Simulation summary

When monoclinic HfGe2SiO8 (No. 6) is calculated with PBEsol, the average distance between Ge and its 6 nearest neighbours is 1.905 Å. We ran r²SCAN on monoclinic GeBiSbTe4 (No. 12) and found that its average distance between Ge and its 6 nearest neighbours is 2.970 Å. When monoclinic ordered Si0.75Ge0.25O2 (No. 3) is calculated with r²SCAN, the average distance between Ge and its 6 nearest neighbours is 1.876 Å and the average distance between Si and its 6 nearest neighbours is 1.791 Å.